First-principles data

| compound | functional | remark | activation barrier from the adsorbed reactant [eV] |
|---|---|---|---|
| reaction RhCp(CO)* → Rh(Cp)* + CO* on Si-terminated MnP-type RhSi(011) (axes b < a < c) | r2SCAN+rVV10//rev-vdW-DF2 | the same calculation in rev-vdW-DF2 missed its lab check | 0.04 |